Calculated properties

InGaZnO4 (amorphous, low density, 4.75 g/cm³), O atom (bonded to 1 In, 1 Ga and 2 Zn at 1.97 to 2.23 Å), defect-free, quenched sample 5 | r2SCAN with semicore states (remark: such values missed their lab check; a learned potential made the glass) | ¹⁷O quadrupole coupling C_Q (eQV_zz/h): -2.11 MHz